DFT results

Crystal; Space group; System; Functional; Remark; Substitution energy [eV]
Pb3O4; Pbam, #55; P on the O site (3-fold site), on 1 of 16 sublattice sites; MS1; doubtful: it includes the strain energy of another functional's geometry; 3.9
Sc3RuCoGa4; P3; Cd substituting for Ga (4-fold site), 1 in 12; hybrid DFT (HSE06); -; 1.3
A15 V3Pd; Pm-3n; Sn substituting for V, 1 in 24; WC; doubtful: it includes the strain energy of another functional's geometry; 0.1
Ba2ScZrO6; Fm-3m; S substituting for O, 1 in 18; SevenNet-0 (machine-learned potential); -; 2.5